DFT results

At the a collision-limit estimate on r2SCAN-D4//PBE0-D3(BJ) level, the gas-phase reaction AlH2(OH) → AlH(OH) + H (remark: not checked against measurements) shows a log10 of an upper bound on the high-pressure rate constant in s⁻¹ at 200 °C of -20.4, a log10 of an upper bound on the high-pressure rate constant in s⁻¹ at 300 °C of -14.0 and a log10 of an upper bound on the high-pressure rate constant in s⁻¹ at 400 °C of -9.4.
According to a collision-limit estimate on ωB97M-V//PBE0-D3(BJ), the gas-phase reaction ZrCl3(NCO) → ZrCl3 + NCO (remark: not checked against measurements) has a log10 of an upper bound on the high-pressure rate constant in s⁻¹ at 200 °C of -34.6, a log10 of an upper bound on the high-pressure rate constant in s⁻¹ at 300 °C of -25.3 and a log10 of an upper bound on the high-pressure rate constant in s⁻¹ at 400 °C of -18.8.
According to a collision-limit estimate on ωB97M-V//PBE0-D3(BJ), the gas-phase reaction GeMe3(Me-amd) → GeMe3 + Me-amd (Me-amd: N,N'-dimethylacetamidinato) (remark: not checked against measurements; unsure, as CCSD(T) disagrees) has a log10 of an upper bound on the high-pressure rate constant in s⁻¹ at 200 °C of -16.3, a log10 of an upper bound on the high-pressure rate constant in s⁻¹ at 300 °C of -9.9 and a log10 of an upper bound on the high-pressure rate constant in s⁻¹ at 400 °C of -5.4.
According to a collision-limit estimate on ωB97M-V//PBE0-D3(BJ), the gas-phase reaction [ZnI2]2 → 2 ZnI2 (remark: not checked against measurements) has a log10 of an upper bound on the high-pressure rate constant in s⁻¹ at 200 °C of 8.3, a log10 of an upper bound on the high-pressure rate constant in s⁻¹ at 300 °C of 9.8 and a log10 of an upper bound on the high-pressure rate constant in s⁻¹ at 400 °C of 10.8.
At the a collision-limit estimate on ωB97M-V//PBE0-D3(BJ) level, the gas-phase reaction Zr(MeCp)(OH)3 → Zr(MeCp)(OH)2 + OH (remark: not checked against measurements) shows a log10 of an upper bound on the high-pressure rate constant in s⁻¹ at 200 °C of -36.2, a log10 of an upper bound on the high-pressure rate constant in s⁻¹ at 300 °C of -26.8 and a log10 of an upper bound on the high-pressure rate constant in s⁻¹ at 400 °C of -20.2.
According to a collision-limit estimate on ωB97M(2)//PBE0-D3(BJ), the gas-phase reaction RuI3 → RuI2 + I (remark: not checked against measurements; spin-orbit coupling is treated only roughly) has a log10 of an upper bound on the high-pressure rate constant in s⁻¹ at 200 °C of -3.8, a log10 of an upper bound on the high-pressure rate constant in s⁻¹ at 300 °C of -0.4 and a log10 of an upper bound on the high-pressure rate constant in s⁻¹ at 400 °C of 1.9.
At the a collision-limit estimate on ωB97M(2)//PBE0-D3(BJ) level, the gas-phase reaction SnCl3(NHtBu) → SnCl3 + NHtBu (remark: not checked against measurements) shows a log10 of an upper bound on the high-pressure rate constant in s⁻¹ at 200 °C of -12.4, a log10 of an upper bound on the high-pressure rate constant in s⁻¹ at 300 °C of -6.7 and a log10 of an upper bound on the high-pressure rate constant in s⁻¹ at 400 °C of -2.8.
At the a collision-limit estimate on PBE0-D3(BJ) level, the gas-phase reaction Zn(acac)2(NHMe2) → Zn(acac)2 + HNMe2 (acac: acetylacetonato) (remark: not checked against measurements; at the collision or kT/h limit) shows a log10 of an upper bound on the high-pressure rate constant in s⁻¹ at 300 °C of 13.1 and a log10 of an upper bound on the high-pressure rate constant in s⁻¹ at 400 °C of 13.1.
According to a collision-limit estimate on ωB97M(2)//PBE0-D3(BJ), the gas-phase reaction MoCl5(SH) → MoCl5 + SH (remark: not checked against measurements) has a log10 of an upper bound on the high-pressure rate constant in s⁻¹ at 200 °C of 7.8, a log10 of an upper bound on the high-pressure rate constant in s⁻¹ at 300 °C of 9.6 and a log10 of an upper bound on the high-pressure rate constant in s⁻¹ at 400 °C of 10.8.
At the a collision-limit estimate on r2SCAN-D4//PBE0-D3(BJ) level, the gas-phase reaction ZrF → Zr + F (remark: not checked against measurements; a ground state's spin is unsure; spin-orbit coupling is treated only roughly) shows a log10 of an upper bound on the high-pressure rate constant in s⁻¹ at 200 °C of -53.9, a log10 of an upper bound on the high-pressure rate constant in s⁻¹ at 300 °C of -41.8 and a log10 of an upper bound on the high-pressure rate constant in s⁻¹ at 400 °C of -33.3.
At the a collision-limit estimate on ωB97M(2)//PBE0-D3(BJ) level, the gas-phase reaction Mo(NMe2)4 → Mo(NMe2)3 + NMe2 (remark: not checked against measurements) shows a log10 of an upper bound on the high-pressure rate constant in s⁻¹ at 200 °C of -13.7, a log10 of an upper bound on the high-pressure rate constant in s⁻¹ at 300 °C of -7.7 and a log10 of an upper bound on the high-pressure rate constant in s⁻¹ at 400 °C of -3.5.
At the a collision-limit estimate on ωB97M-V//PBE0-D3(BJ) level, the gas-phase reaction CuEt → Cu + Et (remark: not checked against measurements) shows a log10 of an upper bound on the high-pressure rate constant in s⁻¹ at 200 °C of -7.1, a log10 of an upper bound on the high-pressure rate constant in s⁻¹ at 300 °C of -2.9 and a log10 of an upper bound on the high-pressure rate constant in s⁻¹ at 400 °C of 0.0.
According to a collision-limit estimate on ωB97M-V//PBE0-D3(BJ), the gas-phase reaction TeMe(SMe) → TeMe + SMe (remark: not checked against measurements; spin-orbit coupling is treated only roughly) has a log10 of an upper bound on the high-pressure rate constant in s⁻¹ at 200 °C of -5.0, a log10 of an upper bound on the high-pressure rate constant in s⁻¹ at 300 °C of -1.1 and a log10 of an upper bound on the high-pressure rate constant in s⁻¹ at 400 °C of 1.6.
At the a collision-limit estimate on r2SCAN-D4//PBE0-D3(BJ) level, the gas-phase reaction VBr → V + Br (remark: not checked against measurements; a ground state's spin is unsure) shows a log10 of an upper bound on the high-pressure rate constant in s⁻¹ at 200 °C of -31.9, a log10 of an upper bound on the high-pressure rate constant in s⁻¹ at 300 °C of -23.8 and a log10 of an upper bound on the high-pressure rate constant in s⁻¹ at 400 °C of -18.1.
According to a collision-limit estimate on CCSD(T)//PBE0-D3(BJ), the gas-phase reaction ZnHPh → ZnH + Ph (remark: not checked against measurements) has a log10 of an upper bound on the high-pressure rate constant in s⁻¹ at 200 °C of -22.1, a log10 of an upper bound on the high-pressure rate constant in s⁻¹ at 300 °C of -15.1 and a log10 of an upper bound on the high-pressure rate constant in s⁻¹ at 400 °C of -10.3.
At the a collision-limit estimate on ωB97M(2)//PBE0-D3(BJ) level, the gas-phase reaction Fe(CO)4(PH3) → Fe(CO)3(PH3) + CO (remark: not checked against measurements; far from the other functionals; a ground state's spin is unsure) shows a log10 of an upper bound on the high-pressure rate constant in s⁻¹ at 200 °C of -10.1, a log10 of an upper bound on the high-pressure rate constant in s⁻¹ at 300 °C of -4.9 and a log10 of an upper bound on the high-pressure rate constant in s⁻¹ at 400 °C of -1.2.
According to a collision-limit estimate on r2SCAN-D4//PBE0-D3(BJ), the gas-phase reaction RuCl2 → RuCl + Cl (remark: not checked against measurements; spin-orbit coupling is treated only roughly) has a log10 of an upper bound on the high-pressure rate constant in s⁻¹ at 200 °C of -30.2, a log10 of an upper bound on the high-pressure rate constant in s⁻¹ at 300 °C of -22.0 and a log10 of an upper bound on the high-pressure rate constant in s⁻¹ at 400 °C of -16.3.
According to a collision-limit estimate on ωB97M(2)//PBE0-D3(BJ), the gas-phase reaction SbMe2(NHtBu) → SbMe2 + NHtBu (remark: not checked against measurements) has a log10 of an upper bound on the high-pressure rate constant in s⁻¹ at 200 °C of -9.0, a log10 of an upper bound on the high-pressure rate constant in s⁻¹ at 300 °C of -4.0 and a log10 of an upper bound on the high-pressure rate constant in s⁻¹ at 400 °C of -0.5.
According to a collision-limit estimate on ωB97M-V//PBE0-D3(BJ), the gas-phase reaction Hf(MeCp)Br3 → Hf(MeCp)Br2 + Br (remark: not checked against measurements) has a log10 of an upper bound on the high-pressure rate constant in s⁻¹ at 200 °C of -27.9, a log10 of an upper bound on the high-pressure rate constant in s⁻¹ at 300 °C of -20.0 and a log10 of an upper bound on the high-pressure rate constant in s⁻¹ at 400 °C of -14.5.
At the a collision-limit estimate on r2SCAN-D4//PBE0-D3(BJ) level, the gas-phase reaction MoCpMe(CO)3 → MoCp(CO)3 + Me (remark: not checked against measurements) shows a log10 of an upper bound on the high-pressure rate constant in s⁻¹ at 200 °C of -0.3, a log10 of an upper bound on the high-pressure rate constant in s⁻¹ at 300 °C of 3.0 and a log10 of an upper bound on the high-pressure rate constant in s⁻¹ at 400 °C of 5.3.
According to a collision-limit estimate on CCSD(T)//PBE0-D3(BJ), the gas-phase reaction CrO2Br2 → CrO2Br + Br (remark: not checked against measurements; the program warned about an electronic state; a large T1 diagnostic) has a log10 of an upper bound on the high-pressure rate constant in s⁻¹ at 200 °C of -9.0, a log10 of an upper bound on the high-pressure rate constant in s⁻¹ at 300 °C of -4.5 and a log10 of an upper bound on the high-pressure rate constant in s⁻¹ at 400 °C of -1.3.
According to a collision-limit estimate on PBE0-D3(BJ), the gas-phase reaction Co(iPr-amd)2 → Co(iPr-amd) + iPr-amd (iPr-amd: N,N'-diisopropylacetamidinato) (remark: not checked against measurements) has a log10 of an upper bound on the high-pressure rate constant in s⁻¹ at 200 °C of -24.5, a log10 of an upper bound on the high-pressure rate constant in s⁻¹ at 300 °C of -16.6 and a log10 of an upper bound on the high-pressure rate constant in s⁻¹ at 400 °C of -11.0.
At the a collision-limit estimate on ωB97M-V//PBE0-D3(BJ) level, the gas-phase reaction NbF5(PMe3) → NbF5 + PMe3 (remark: not checked against measurements) shows a log10 of an upper bound on the high-pressure rate constant in s⁻¹ at 200 °C of 5.4, a log10 of an upper bound on the high-pressure rate constant in s⁻¹ at 300 °C of 7.5 and a log10 of an upper bound on the high-pressure rate constant in s⁻¹ at 400 °C of 8.9.
At the a collision-limit estimate on PBE0-D3(BJ) level, the gas-phase reaction WO2I2 → WOI2 + O (remark: not checked against measurements) shows a log10 of an upper bound on the high-pressure rate constant in s⁻¹ at 200 °C of -53.9, a log10 of an upper bound on the high-pressure rate constant in s⁻¹ at 300 °C of -41.4 and a log10 of an upper bound on the high-pressure rate constant in s⁻¹ at 400 °C of -32.6.